Simulation summary

HSE06 run on O vacancy with added 2 H near the interface of SiO2 on the polar faces of 4H-SiC, 3.1 Å into a-SiO₂ from interface 1, SiO₂/4H-SiC(0001) (Si face) (remark: one site in one model; its depth differs with its charge; not checked against measurements) finished: energy change on passivation with the atomic chemical potential set by H₂ molecules and the Fermi level at the center of the 4H-SiC bandgap (negative if energy is released) = -1.37 eV
HSE06 run on Sn on Ga's site with added H near the interface of amorphous SiO2 on β-Ga2O3(-201), 2.6 Å into β-Ga₂O₃ from interface 1 (remark: one site in one model; not checked against measurements) finished: passivation reaction energy (negative if exothermic) exchanging atoms with H2 molecules (Fermi level at mid-gap of β-Ga2O3) = -0.69 eV
HSE06 run on •N≡Ga3 dangling bond with an added H, near the interface of HfO₂ on GaN(0001), 1.2 Å into the GaN from its (0001̄) nitrogen-face interface with HfO₂ (interface 2) (remark: one site in one model; a lower structure may be missing; not checked against measurements) finished: passivation reaction energy E_r (products minus reactants) using H₂ molecules as the reference, with the Fermi level halfway between the GaN band edges = -1.53 eV
HISS run on Si dangling bond with three N back-bonds plus an added H atom near the interface between Si₃N₄ and the polar faces of GaN, 1.0 Å into amorphous Si₃N₄ from interface 2 (N face, (0001̄), of GaN) (remark: one site in one model; a lower structure may be missing; a form with H as a separate proton is probably lower; not checked against measurements) finished: passivation reaction energy E_r (products minus reactants) using H₂ molecules as the reference, with the Fermi level halfway between the GaN band edges = -0.44 eV
HSE06 run on Si_2Ge≡Ge• dangling bond with added H, near the SiO₂/relaxed Si₀.₅Ge₀.₅(001) interface, 0.6 Å from interface 2 on the Si₀.₅Ge₀.₅ side (remark: one site in one model; a lower structure may be missing; this method missed its lab check) finished: passivation reaction energy E_r (products minus reactants) using H₂ molecules as the reference, with the Fermi level halfway between the Si₀.₅Ge₀.₅ band edges = -0.90 eV
HISS run on O vacancy with added 2 H near the interface of amorphous Al2O3 on ZnO(11-20), 0.5 Å from interface 1 on the ZnO side (remark: one site in one model; the passivant doesn't stay bonded at the defect; a nearby site is lower; a lower state of another sort isn't counted; not checked against measurements) finished: passivation reaction energy E_r (products minus reactants) using H₂ molecules as the reference, with the Fermi level halfway between the ZnO band edges = -2.28 eV
HISS run on normal As-As bond with an extra H atom near the Al₂O₃/In₀.₅Ga₀.₅As(001) interface with As termination, In₀.₅Ga₀.₅As side of interface 2 with Al₂O₃ (lower In₀.₅Ga₀.₅As(001) face, As-terminated), distance 1.2 Å (remark: one site in one model; a lower state of another sort isn't counted; the passivant doesn't stay bonded at the defect; not checked against measurements) finished: passivation reaction energy E_r (products minus reactants) using H₂ molecules as the reference, with the Fermi level halfway between the In₀.₅Ga₀.₅As band edges = -0.52 eV
r2SCAN run on O on N's site with added H near the interface of Al2O3 on GaN(0001), 6.2 Å into the GaN from its (0001̄) nitrogen-face interface with Al₂O₃ (interface 2) (remark: one site in one model; the passivant doesn't stay bonded at the defect; not checked against measurements) finished: passivation reaction energy E_r (products minus reactants) using H₂ molecules as the reference, with the Fermi level halfway between the GaN band edges = 1.31 eV